Calculated properties

| Formula | Space group | Functional | Mean Bader basin volume (Na) [Å³] | Mean Bader basin volume (Ba) [Å³] | Mean Bader basin volume (Ag) [Å³] | Mean Bader basin volume (H) [Å³] |
|---|---|---|---|---|---|---|
| NaBaAgH4 | P3m1 | DFT (r2SCAN) | 10.0 | 28.0 | 24.7 | 11.5 |